Calculated properties

Calculations on a Ge vacancy with added H near the interface of pseudomorphic Si0.5Ge0.5 on Si(001) (located in Si0.5Ge0.5, interface 1 at a distance of 3.5 Å) with r2SCAN (remark: one site in one model; shallow levels aren't counted) yield an equilibrium charge state with E_F = E_VBM of Si0.5Ge0.5 of 0.00 e and a stable defect charge state at E_F = E_C of Si0.5Ge0.5 of -1 e.